* amorphous SiO₂ with 4.1 OH/nm², reaction [C4H12NSi]* + Ru(cymene)(chd) → [C4H12NSi]Ru(cymene)* + chd (Ru(cymene)(chd) = (1,3-cyclohexadiene)(p-cymene)ruthenium) at a full inhibitor layer of bis(dimethylamino)dimethylsilane (bound by SiMe2(NMe2)2 + H* → SiC4H12N* + C2H7N; 2.1 per nm²), 1.45 nm² periodic slab model: r2SCAN+rVV10 (remark: not checked against measurements; a spectator ligand has slipped on or left its metal; one patch of a glass that a learned potential made; the slab has a lower form) reaction energy (from the separated reactants to the separated products) 2.65 eV
* SiFClBr⁺ formation from gas-phase SiFCl₂Br (e⁻ + SiFCl₂Br → SiFClBr⁺ + Cl + 2e⁻): CCSD(T)//ωB97X-D3(BJ) (remark: not checked against measurements) thermochemical threshold energy at 0 K 12.75 eV
* HBr/m-HfO₂(-111) at a coverage of 10.7 HBr per nm², starting from the clean surface, removal of one surface atom as HfBr4(g), in-plane supercell area: 1.31 nm2: r2SCAN+rVV10 (remark: not checked against measurements; a rebuilt layer, which a real surface needn't reach; an upper bound) removal energy (at the easiest site found, with any ligands taken from the surface) 2.80 eV
* the gas-phase dissociative ionization e⁻ + GaMe2(OSiH3) → GaMe2 + SiH3O⁺ (rearranged) + 2 e⁻: CCSD(T)//ωB97X-D3(BJ) (remark: not checked against measurements) thermochemical threshold energy at 0 K 11.22 eV
* the reactant complex of the gas-phase abstraction Ru(cymene)(tmm) + OH → Ru(cyclo[C(CH(CH2)(CH3))CHCHC(CH3)CHCH])(tmm) + H2O, doublet; cymene: p-cymene, tmm: trimethylenemethane: ωB97M-V//ωB97X-D3(BJ) (remark: not checked against measurements) enthalpy at 298 K relative to the separated reactants -126.0 kJ/mol
* splitting of a free CrBr₃ molecule into neutral CrBr₂ and Br fragments: PBE0-D3(BJ)//ωB97X-D3(BJ) (remark: not checked against measurements) bond dissociation energy at 0 K 2.31 eV
* C on S's site in free-standing monolayer MoSSe (Janus 2H): rev-vdW-DF2 (remark: not checked against measurements) formation energy when neutral (from graphite and α-S) 3.72 eV
* gas-phase reaction Zr(NEtMe)4 + HF → ZrF(NEtMe)3 + HNEtMe: transition-state theory on PBE0-D3(BJ) (remark: not checked against measurements; the reactants first form a complex; the barrier from the reactants' complex may be much higher; at the collision or kT/h limit) log10 of the rate per molecule in s⁻¹ under 100 Pa of the co-reactant (200 °C) 6.9
* Ge(100)-(2×1), with one H on each dimer atom, SiH4 adsorbed, 1.28 nm² cell: r2SCAN+rVV10 shortest distance from the molecule's Si to the surface's H 2.99 Å
* [Ru(C₂H₃N₃)(H₂O)₅]3+ (solvent: water), octahedral, doublet, ligand bound by 1 ring N, protonated at ring N; ligand, in any protonation state: 1,2,3-triazole: ωB97M-V/SMD//B3LYP-D4 with no outer waters Wiberg bond order from Ru to the ligand's ring N 0.51, lowest Wiberg bond order from Ru to water 0.34, highest Wiberg bond order from Ru to water 0.41
* gaseous Zn(tBu)2, name: bis(tert-butyl)zinc: ωB97M-V//ωB97X-D3(BJ) C 2p share of the orbital emptied by vertical ionization 70 %, H 1s share of the orbital emptied by vertical ionization 20 %, C 2s share of the orbital emptied by vertical ionization 6 %, share of the orbital emptied by vertical ionization that lies outside the free atoms' occupied shells 5 %, root-mean-square radius of the orbital emptied by vertical ionization 2.5 Å
* adsorbate-free Ru (0001) facet, surface Ru atom (bonded to H and 9 Ru, and to C of the adsorbate; level with the adsorbate-free surface's top heavy atom; one of 2 alike) beside the adsorbed product of the step ZnEt2 → ZnEt* + Et*, surface concentration Γ = 0.99 nm⁻²: RPBE ΔSCF on r2SCAN+rVV10 geometries (remark: its lab check passed, but had no case like this; the product may have lower forms) core-level Ru 3d5/2 binding energy (from the Fermi level, calibrated to one measured line) 279.79 eV, core-level Ru 3d5/2 binding-energy shift (relative to the substrate's own line) -0.20 eV
* substitutional Si on the S site in freestanding 2H-WS₂ monolayer: dielectric-dependent range-separated hybrid r2SCAN (remark: such values missed their lab check) transition level above valence band (-1/-2) 3.00 eV, transition level below conduction band (-1/-2) -0.07 eV, transition level relative to the vacuum level (-1/-2) -3.43 eV
* (110) face of silicon with one hydrogen atom chemisorbed on each outermost atom, band of the antisymmetric deformation of CH3 bonded to Si (6 modes per cell) at the reacting site after the step Si-H* + SiMe3(NMe2) → Si-SiMe3* + HNMe2, slab model with a cell area of 1.3 nm²: r2SCAN+rVV10 (remark: the product may have lower forms) harmonic wavenumber (intensity-weighted mean) 1439 cm-1, harmonic wavenumber with D in place of H 1039 cm-1
* bare Co(0001), O atom (in C5O5W; bonded to C, and to Co of the surface; O-C 1.22 Å, O-surface Co 2.09 Å) of reacted W(CO)6 (split into C5O5W (on Co) and CO (on Co)), coverage 1.19 per nm²: RPBE ΔSCF on r2SCAN+rVV10 geometries (remark: its lab check passed, but had no case like this; other products may be lower) core-level O 1s binding energy (from the Fermi level, calibrated to one measured line) 530.89 eV
* freestanding (011)-oriented ZrO₂ thin film 8 cation layers thick, cut from the ferroelectric orthorhombic Pca2_1 phase, polar axis: c, cell: 1x2 (76 Å²), positive face: F⁻ added, negative face: F replaces O, 3 of each per cell: r2SCAN+rVV10 (remark: not checked against measurements; it may have no barrier to the lower form; only metastable) effective coordination number in cation layer 7 (counted from the polarization's positive face) 6.5, effective coordination number in cation layer 8 (counted from the polarization's positive face) 5.3
* the aqueous cleavage of the Si-F bond of Si(OSiH3)3-F (a cluster model of fluorinated SiO2) by water (helped by HF), 3 further explicit waters, etchant at 1 mol/L, an alternative to the lowest path found, associative path: PBE0-D3(BJ)/SMD//B3LYP-D4 (remark: this method missed its lab check) Gibbs energy barrier at 25 °C (largest rise from the reactants or any minimum reached first) 88.5 kJ/mol
* amorphous multicomponent oxide with In, Ga and Zn cations in a mole ratio of 2:1:1, O atom (bonded to 2 In and 1 Ga; 3.41 Å from the defect) at interstitial H (charge +1; as a hydroxyl; nearest metals Zn at 2.3 Å, In at 2.6 Å, In at 2.7 Å, In at 2.9 Å and In at 2.9 Å): r2SCAN (remark: such values missed their lab check; a learned potential made the glass) quadrupole coupling C_Q of ¹⁷O 5.10 MHz, field-gradient asymmetry η 0.75
* V_O + H near the interface of a-HfO₂ on a-SiO₂, 1.2 angstroms inside the HfO₂ (amorphous) from interface 1: HSE06 (remark: one site in one model; shallow levels aren't counted; the passivant doesn't stay bonded at the defect; includes a wider rearrangement of the stack; its rebonding leaves an atom further out short of a bond; its depth differs with its charge) stable charge with the Fermi level at the VBM of amorphous HfO2 3 e, stable charge with the Fermi level at the CBM of amorphous HfO2 -1 e
* amorphous BN (sp²-bonded) containing one interstitial Al atom, E_F at midgap: DD-PBE0 on r2SCAN geometries (remark: not checked against measurements; the glass is a bond-switching model) most stable charge state 1 e
* gaseous BHMe2, name: dimethylborane: binary-encounter-Bethe (BEB) theory on Hartree-Fock orbitals with an ωB97M-V threshold (remark: not checked against measurements) electron-impact ionization rate coefficient (Maxwellian electrons, kT = 2 eV) 1.1e-16 m³/s, electron-impact ionization rate coefficient (Maxwellian electrons, kT = 3 eV) 1.1e-15 m³/s, electron-impact ionization rate coefficient (Maxwellian electrons, kT = 5 eV) 9e-15 m³/s, electron-impact ionization rate coefficient (Maxwellian electrons, kT = 10 eV) 5.3e-14 m³/s
* the product complex of the gas-phase ligand exchange SiH(N(CH3)2)3 + AlH3 → SiH2(N(CH3)2)2 + AlH2(N(CH3)2), singlet: ωB97M-V//ωB97X-D3(BJ) (remark: not checked against measurements) enthalpy at 298 K relative to the separated reactants -122.0 kJ/mol
* otherwise clean Si₀.₅Ge₀.₅(001)-(2×1) strained to the Si lattice constant (−2.0%), reaction H* + H* → H2(g) (recombinative desorption) at neighbouring atoms of two dimers in one row (Si-H and Si-H), 2.36 nm² simulation cell: transition-state theory on RPBE//r2SCAN+rVV10 (remark: r2SCAN+rVV10 missed its lab check on barriers; a higher saddle may lie on the way; one random arrangement of the alloy) log10 of the rate constant of crossing the barrier in s⁻¹ (400 °C) -1.4, log10 of the rate constant of crossing the barrier in s⁻¹ (600 °C) 2.2, log10 of the rate constant of crossing the barrier in s⁻¹ (800 °C) 4.5, log10 of the rate constant of crossing the barrier in s⁻¹ (1000 °C) 6.1
* loss of Cl⁻ from gaseous AlCl₂⁻ to give AlCl: ωB97M-V//ωB97X-D3(BJ) (remark: not checked against measurements) dissociation energy at 0 K 1.68 eV